Formula, Space group, System, Method, Remark, Result
cubic C, Fd-3m, "platinum on a lattice site, charge -2, spin 1, about C3v symmetry, nucleus: Pt with 7 C at 1.89 to 2.52 Å, part of the defect and with the most spin", PBEsol on HSE06 geometries, the ground state is unsure, net unpaired spin inside the atomic Voronoi polyhedron 0.536 electrons
"Ru(0001), with a quarter layer of O in hcp hollows (2×2)", -, "band of the antisymmetric C-H stretch of CH3 bonded to N (the lower in wavenumber of 2 such; 2 modes per cell) at the reacting site after the step SiMe3(NMe2) → SiMe3* + NMe2*, 1.0 nm² cell", r2SCAN+rVV10, the product may have lower forms, average bond length for the stretching mode 1.098 Å; Cartesian interatomic force constant along the bond 28.6 eV/Å²
baddeleyite (ZrO₂), -, "defect pair of nitrogen at the oxygen position and chlorine at the oxygen position, charge -1, spin 1/2, on the O site with 4 Zr at a mean 2.21 Å and the O site with 3 Zr at a mean 2.09 Å, about C1 symmetry, nucleus: Zr with 7 O at 2.04 to 2.31 Å, 3.27 Å from the atom with the most spin", DD-PBE0 on HSE06 geometries, "hardly checked against measurements for such a metal; much of the isotropic part may be the PAW potential's error; the isotropic part is numerically unsure by about 3 MHz; the orbital term is left out, and may be large; the isotropic part lacks core polarization", ⁹¹Zr isotropic hyperfine coupling constant 4.50 MHz
monoclinic Ga₂O₃, -, "defect pair of a gallium vacancy and sulfur at the oxygen position, Ga site: 4-fold O coordination, mean distance 1.84 Å, O site: 3-fold Ga coordination, mean distance 1.91 Å, net moment 0 μB (q = -1) and 1 μB (q = -2), metastable geometry for q = -1", HISS, "the same atoms are lower as another defect; a lower electronic state was found; one charge is never the lowest (negative U); one vibration describes it poorly; the host also self-traps holes; such barriers missed their lab check, and real ones can be far lower", "classical activation energy for hole capture at charge -2, from the CC diagram 0.23 eV"
originally bare (1-102) face of alpha-Al₂O₃ with 6.6 oxygen atoms removed per square nanometer and 2 F put in place of each, -, "reaction O(surface) + 2 HF(g) → 2 F(surface) + H2O(g), 1.22 nm² surface cell", r2SCAN+rVV10, "not checked against measurements; a rebuilt layer, which a real surface needn't reach", mean ΔE_rxn from zero up to this coverage -2.25 eV; ΔEr averaged over the coverage interval starting at 4.1 nm⁻² and ending at this coverage -2.16 eV
4H-SiC, -, "defect pair of magnesium at the silicon position and fluorine at the carbon position, 4H polytype, charge +1, on the Si site with 4 C at 1.88 to 1.89 Å and the C site with 4 Si at 1.88 to 1.90 Å, atom: F with 3 Si at 1.88 to 2.31 Å and 1 Mg at 2.06 Å, part of the defect", HSE06 ΔSCF on r2SCAN geometries, "such values missed their lab check, which had only other elements", F 1s XPS chemical shift vs. F on the C site (q = +1) 0.44 eV
amorphous gallium-zinc oxide (1:2 Ga:Zn), -, "Zn atom (bonded to 4 O; 3.99 Å from the defect) at interstitial H (charge -1; as H on metal; nearest metals Zn at 1.6 Å, Zn at 1.8 Å, Ga at 3.2 Å, Ga at 3.4 Å and Zn at 3.5 Å)", r²SCAN, such values missed their lab check; a learned potential made the glass; usually not the lowest form at this charge; includes a lasting rearrangement of the glass, ⁶⁷Zn quadrupolar coupling constant C_Q 27.4 MHz; quadrupolar asymmetry 0.69
wurtzite GaN, P63mc, "Be on Ga's site next to Si on Ga's site, charge 0, Cs symmetry, local vibrational mode: the 8th highest of 9, in a phonon gap", r²SCAN, "its lab check passed, but had no case like this", change in harmonic wavenumber when the defect's silicon-28 atom is replaced by silicon-30 -5.9 cm^-1
monoclinic HfO2, P21/c, "Ba on Hf's site next to S on O's site, charge +2, on the O site with 3 Hf at 2.04 to 2.14 Å", r²SCAN, such values missed their lab check, "O 1s XPS binding energy shift from the pristine host (initial-state approximation, one atom 1.7 Å away from the defect center) 2.31 eV; O 1s XPS binding energy shift from the pristine host (initial-state approximation, one atom 1.8 Å away from the defect center) 2.24 eV; O 1s XPS binding energy shift from the pristine host (initial-state approximation, one atom 3.1 Å away from the defect center) 0.81 eV; initial-state ΔEB(O 1s), defective minus perfect crystal, for a single atom 3.2 Å from the defect centre (lower signed value of 2 site types there) -0.02 eV; initial-state O 1s core-level binding energy shift relative to the pristine crystal for an atom 3.2 Å from the defect center (higher value of 2 inequivalent site types at that distance) 1.12 eV; O 1s XPS binding energy shift from the pristine host (initial-state approximation, one atom 3.3 Å away from the defect center) 0.75 eV"
rock-salt MgO, -, "silver at the magnesium position, q = -1", r²SCAN, such values missed their lab check, "initial-state EB(defective) − EB(pristine) for O 1s, averaged over 6 atoms 2.3 Å from the defect center -0.71 eV"
amorphous SiO₂ with 1.4 free OH per nm², -, "reaction Si* + 4 CH3SH(g) → Si vacancy holding 4 H + Si(SCH3)4(g) at a top Si atom (originally bonded to 4 O), 1.45 nm² surface cell", ωB97M-V//r2SCAN+rVV10, "r2SCAN+rVV10 missed its lab check on which materials etch; a state may be metastable; another Si also takes a fifth neighbour, which the equation doesn't show; one patch of a glass that a learned potential made; the site is in a strained three-membered ring; the surface is metastable, as it has a lower form", "overall reaction energy, normalised to the number of atoms removed -0.63 eV"
amorphous gallium-zinc oxide (2:1 Ga:Zn), -, "Ga atom (with a share of the trapped electrons; neighbours O at 1.91, 1.93 and 1.94 Å; nearest metal Zn at 2.37 Å; 4.08 Å from the defect) at an O vacancy holding one H (charge -1; as H on metal; the missing O was bonded to 2 Ga and 2 Zn; nearest metals Ga at 1.6 Å, Ga at 2.1 Å, Zn at 2.4 Å, Zn at 3.3 Å and Zn at 3.4 Å)", r2SCAN ΔSCF, "not checked against measurements; a learned potential made the glass; metals trap two of the electrons; includes a lasting rearrangement of the glass; without the cell's charged background, about 0.2 eV higher per unit of positive charge", Ga 2p BE shift vs. mean Ga BE of the defect-free film -1.02 eV
B4 ZnO, -, "defect pair of fluorine at the oxygen position and silver at the zinc position, charge +1, spin 1/2, about Cs symmetry, nucleus: F with 3 Zn at 2.08 to 2.11 Å, part of the defect, 2.58 Å from the atom with the most spin", HSE, in a test radical the isotropic part was over 25% off the all-electron value, isotropic ¹⁹F hyperfine coupling constant -15.4 MHz; ¹⁹F axial hyperfine parameter (A∥ − a_iso)/2 2.36 MHz
a-Y₂Si₂O₇, -, "reaction Si-O + NH3 → Si-NH2 + H-O of one molecule with one Si-O bond, for a representative 1.64 Å bond between the Si under attack (bound to 4 O) and the leaving-group O (bound to 1 Si and 2 Y, at 121° and 128° to the bond)", PBE0-D3(BJ) on r2SCAN+rVV10 geometries, not checked against measurements; a learned potential made the glass; other bonds change too; the search is unsure in glasses with a metal, energy of the molecular precursor state relative to the gas-phase molecule plus the empty glass -0.04 eV
amorphous gallium-zinc oxide (5:1 Ga:Zn), -, "O atom (bonded to 1 Ga and 2 Zn at 1.79 to 1.91 Å), no defects, quench #7", r2SCAN with semicore states, such values missed their lab check; a learned potential made the glass, ¹⁷O C_Q 6.11 MHz
amorphous indium-zinc oxide (1:3 In:Zn), -, "O atom (bonded to 1 In and 3 Zn; 2.90 Å from the defect) at interstitial H (charge +1; as a hydroxyl; nearest metals Zn at 2.4 Å, Zn at 2.5 Å, Zn at 2.7 Å, In at 2.8 Å and Zn at 3.0 Å)", LAK on r2SCAN geometries, such values missed their lab check; a learned potential made the glass, ¹⁷O C_Q 1.90 MHz
bare InP(110) surface, -, "adsorbed product of the step H2 → H* + H* (H2 dissociates at a bond to H), θ = 0.68 nm⁻²", r2SCAN on r2SCAN+rVV10 geometries, the product may have lower forms, adsorbate-induced vacuum level shift relative to the adsorbate-free surface -0.03 eV
reaction HfCpCl3(g) + (CH3)3CNH2(g) → HfN(s) + CH3C(CH2)CH3(g) + 5/2 C2H2(g) + 3 HCl(g), -, -, RPBE//rev-vdW-DF2, "this method missed its lab check, putting depositions too far uphill", "electronic contribution to the reaction energy 8.32 eV; reaction free energy ΔG(T = 200 °C, pi = 1 bar for each gas) 4.49 eV; reaction free energy ΔG(T = 300 °C, pi = 1 bar for each gas) 3.82 eV; reaction free energy ΔG(T = 400 °C, pi = 1 bar for each gas) 3.15 eV"
"breaking of the Zr-O bond in a cluster model of ZrO₂, Zr(OH)₃-OZr(OH)₃, on reaction with HF₂⁻ in the aqueous phase", -, "plus 4 explicit H2O, etchant conc. 1 M, route beginning with attachment of the incoming group to the metal", r2SCAN-D4/SMD//B3LYP-D4, "this method missed its lab check; the metal has fewer neighbors than in many solids, so may react far more easily than its film; the metal may hold too few waters; ωB97M-V's barriers on metals are below measured ones; forms with a further bridge, which can be much lower, were left out", Gibbs free energy barrier at 25 °C (largest rise from the reactants or any preceding minimum) 48.6 kJ mol⁻¹; log10 of the Eyring rate constant per bond (s⁻¹) at 25 °C and 1 M etchant 4.3
Ge–Si bond oxidation reaction between GeH(SiH₃)(OH)-SiH₃ (cluster representation of SiGe) and the aqueous H₂O₂/HCl system, -, "3 extra waters included explicitly, relative to the preassociated etchant at 1 M, multistep oxidation path", LC-ωPBE-D3(BJ)/SMD//B3LYP-D4, this method missed its lab check, "product-complex free energy at 25 °C, referenced to the free reactants -441.2 kJ mol⁻¹"
the gas-phase ion-pair formation e⁻ + La(NEtMe)2(OH) → La(NEtMe)2⁺ (rearranged) + OH⁻ + e⁻, -, -, r2SCAN-D4//ωB97X-D3(BJ), not checked against measurements, reaction threshold energy from thermochemistry at 0 K 7.93 eV
reaction of RuF₅ with H₂O₂ to form Ru(OOH)F₄ and HF in the gas phase, -, -, r2SCAN-D4//ωB97X-D3(BJ), the same calculation in ωB97M-V missed its lab check on transition metals' reaction enthalpies, molar reaction enthalpy ΔrH at T = 298 K -69.3 kJ mol⁻¹
the product complex of the gas-phase abstraction CrO2Cl2 + CH3 → CrO2Cl + CH3Cl, -, doublet, PBE0-D3(BJ)//ωB97X-D3(BJ), not checked against measurements, "enthalpy minus the summed enthalpies of the isolated reactants, all at 298 K -156.1 kJ mol⁻¹"
"Mo(110), with half a layer of O in threefold hollows (2×1)", -, "Cl atom (bonded to 3 Mo of the surface) of the adsorbed product of the step MoO2Cl2 → MoO2Cl* + Cl*, coverage 0.89 per nm²", PBEsol ΔSCF on r2SCAN+rVV10 geometries, "its lab check passed, but had no case like this; the product may have lower forms", "Cl 2p3/2 BE (vs. EF, one-point calibration to experiment) 198.97 eV"